Simulation summary

At the SG4 level, a neutral H interstitial in HfIrCu4 (space group F-43m) (24-atom cell) shows a near-Fermi-level density of states (DOS, window half-width ≈ 0.4 eV) of 0.551 states/eV per atom.

At the DFT (r2SCAN) level, Au1 Ga2 Mg1 Sr1 Zn1 (space group C2/m) shows a near-Fermi-level density of states (DOS, window half-width ≈ 0.4 eV) of 0.333 states/eV per atom and a ΔE_mix vs. P-3m1 SrMgZn2Ga2 and P-3m1 SrMgAu2Ga2 of 0.040 meV/atom.

According to TM, neutral interstitial C in Al1 Mo6 Ti1 (space group C2/m) (24 atoms per supercell) has a near-Fermi-level density of states (DOS, window half-width ≈ 0.4 eV) of 0.651 states/eV per atom.

According to HSE12s, Ca3 Ni2 Sb4 Zn2 (space group P-3m1) has a near-Fermi-level density of states (DOS, window half-width ≈ 0.4 eV) of 0.390 states/eV per atom.

According to MS-PBEl, Pb substituting for Si in Mn5Si3-type Zr5Si3 (space group P6_3/mcm) (16.7% Pb-doped) has a near-Fermi-level density of states (DOS, window half-width ≈ 0.4 eV) of 0.528 states/eV per atom.

According to hybrid DFT (HSE06), P substituting for C (site 2 of 3) in C5 Ta4 Ti1 (space group R-3m) (substituted fraction x = 1/20) has a near-Fermi-level density of states (DOS, window half-width ≈ 0.4 eV) of 0.241 states/eV per atom.

At the hybrid DFT (HSE06) level, a neutral vacancy on the S sublattice (site 2 of 3) in Mo2 S3 Te5 V2 (space group P3m1) (36 atoms per supercell) shows a near-Fermi-level density of states (DOS, window half-width ≈ 0.4 eV) of 0.088 states/eV per atom, a spin polarization near the Fermi level of 36.48 %, a total spin moment per cell of 8.006 μB and a maximum local spin moment of 1.863 μB.

At the hybrid DFT (HSE06) level, Ba2 Sn4 Tl1 Zn3 (space group P-4m2) (remark: doubtful) shows a near-Fermi-level density of states (DOS, window half-width ≈ 0.4 eV) of 0.209 states/eV per atom.

At the r2SCAN+SOC level, Bi substituting for Si in titanium disilicide (TiSi2) (space group P3_212) (substituted fraction x = 1/18) shows a near-Fermi-level density of states (DOS, window half-width ≈ 0.4 eV) of 0.369 states/eV per atom.

According to hybrid DFT (HSE06), Al substituting for Ga (next to 1 Ga and 3 Ir) in Ga3 Ir1 Sc3 (space group C2/m) (substituted fraction x = 1/18) (remark: doubtful: the cells may differ in a second way, such as a distortion that only some of them made, so their differences needn't come from the stated change) has a near-Fermi-level density of states (DOS, window half-width ≈ 0.4 eV) of 0.383 states/eV per atom.

At the hybrid DFT (HSE06) level, neutral antisite Au on the Rh sublattice (site 1 of 2) in Au1 Rh3 Y4 (space group P4/mmm) (32 atoms per supercell) shows a near-Fermi-level density of states (DOS, window half-width ≈ 0.4 eV) of 0.454 states/eV per atom.

At the DFT (r2SCAN) level, Co4 Ni4 Ti1 (space group I4/mmm) (remark: doubtful) shows a near-Fermi-level density of states (DOS, window half-width ≈ 0.4 eV) of 0.925 states/eV per atom, a spin polarization near the Fermi level of -68.30 % and a maximum local spin moment of 1.704 μB.

At the hybrid DFT (HSE06) level, Cl substituting for I in Na2TcI6 (space group R-3) (1 in 24) (remark: doubtful: the cells may be in different spin or electronic states, so their differences needn't come from the stated change) shows a near-Fermi-level density of states (DOS, window half-width ≈ 0.4 eV) of 0.447 states/eV per atom.

According to MGGAC, Ce substituting for Ti (6-fold site) in titanium monoxide (TiO) (space group P-62m) (16.7% Ce-doped) (remark: doubtful: the average over energy may be far from the value at the Fermi level itself, and can even change the other way) has a near-Fermi-level density of states (DOS, window half-width ≈ 0.4 eV) of 0.420 states/eV per atom.

At the DFT (LDA) level, Mo1 S8 Sn2 V1 (space group P3m1) shows a near-Fermi-level density of states (DOS, window half-width ≈ 0.4 eV) of 0.315 states/eV per atom and a maximum local spin moment of 0.647 μB.

At the HISS level, Ga2 Hf5 Ir1 (space group Fmmm) shows a near-Fermi-level density of states (DOS, window half-width ≈ 0.4 eV) of 0.743 states/eV per atom.